crystal & symmetry & theory & result & experiment \\
\hline
K$_{4}$Np$_{3}$MoO$_{12}$ & Im$\bar{3}$m & r2SCAN & valence band effective density of states N$_{v}$ at 300 K 4.9e+20 cm⁻³; spacing between the uppermost valence band and the next one of like spin 0.02 eV; absolute energy difference between the majority- and minority-spin VBMs 0.09 eV & - \\
C$_{8}$H$_{13}$NO$_{3}$S & P2$_{1}$ & r2SCAN+rVV10 shifted to the HSE06 gap & RI (long-wavelength limit) 1.62; ε$_{∞}$ 2.63; real refractive index (589 nm) 1.63; zero-frequency electronic birefringence Δn(0) 0.018; Δn at 589 nm 0.019; V-number 73 & - \\
Zr4RhPd3 & Pm & r2SCAN & E$_{f}$ -0.73 eV atom⁻¹ & - \\
Ti$_{3}$Ta$_{3}$Pt$_{2}$ & R32 & r2SCAN & unscreened intraband plasma energy 3.50 eV; lowest plasmon energy 16.49 eV; −ε′/ε″ (633 nm) 0.20; solar absorptance of an opaque sample 35 %; T$_{lum}$ (film thickness 10 nm) 12 %; hyperbolic bandwidth 0.00 eV & - \\
Ca$_{2}$CuZn$_{3}$ & Fmmm & r2SCAN & 3d-projected local density of states at the Fermi level per eV per calcium atom 0.57; 3d-projected local density of states at the Fermi level per eV per copper atom 0.064; 3d-projected local density of states at the Fermi level per eV per zinc atom 0.006 & - \\
CuAuZn$_{3}$ & P2$_{1}$/m & r2SCAN & CIELAB lightness 85; a* value 0.00; CIE b* -1; C* value in CIELAB color space 1 & - \\
Rb$_{2}$SrMgBi$_{2}$ & Pmc2$_{1}$ & r2SCAN+rVV10 & shortest Mg–Bi bond length 3.01 angstrom; shortest Sr–Bi bond length 3.40 angstrom; shortest Rb–Bi bond length 3.54 angstrom & - \\
Ag3Zn8 & C2/m & r2SCAN & CIELAB lightness 90; a* value 1; CIE b* 1; C* value in CIELAB color space 1 & - \\
Engel's salt (KMgH$_{9}$C$_{2}$O$_{10}$) & - & r2SCAN & ∂E$_{g}$/∂p 179 meV/GPa; computed dE_g/d ln V -5.45 eV; computed hydrostatic deformation potential of the lowest direct gap (dE/d ln V) -5.77 eV; bulk modulus 30.4 GPa & - \\
CaNbO$_{2}$N & P2$_{1}$/c & HSE06 & computed bandgap 1.78 eV & CaNbO2N (perovskite, Pnma): band gap = 2.0 eV \\
ZrPd5Al & P4/mmm & r2SCAN & absorptive part of the interband relative permittivity at 3 eV 20; absorptive part of the interband relative permittivity at 5 eV 7.9 & - \\
Gd5Si4 & Pnma & r2SCAN & E$_{f}$ -0.82 eV atom⁻¹ & - \\
C14H6AgN7O3 & Cm, no. 8 & r2SCAN+rVV10 & ⟨q$_{Bader}$⟩(Ag) 0.69 e; ⟨q$_{Bader}$⟩(C) 0.48 e; ⟨q$_{Bader}$⟩(O) -0.57 e; ⟨q$_{Bader}$⟩(N) -0.95 e; ⟨q$_{Bader}$⟩(H) 0.15 e & - \\
Rb$_{4}$NaH$_{5}$ & R$\bar{3}$m & r2SCAN shifted to the HSE06 gap & direct absorption onset at α = 1 μm⁻¹ 3.94 eV; computed absorption onset energy minus bandgap 0.06 eV; direct absorption onset at α = 10 μm⁻¹ 4.12 eV; α$_{dir}$(589 nm) 0.00 per μm; photovoltaic efficiency limit of a 0.5 μm film from direct optical transitions 0.0 % & - \\
Mn2VTe4 & C2/m & r2SCAN & electron occupation of the 5p subshell per tellurium atom 4.6; occupied Te 5p band centre relative to E$_{F}$ -3.10 eV & - \\
SrLa$_{2}$Pd$_{9}$ & R$\bar{3}$m & r2SCAN & C$_{11}$ 174 GPa; C$_{12}$ 100 GPa; C$_{13}$ 80.0 GPa; C$_{33}$ 182 GPa; C$_{44}$ 27.0 GPa; C$_{14}$ 13.4 GPa & - \\